DFT results

[DFT-PBEsol] Sr4SO3 (space group P-43m): K0 = 55 GPa
[MACE-MPA-0 (machine-learned potential)] Sc4AsS4 (space group I4/m): K0 = 72 GPa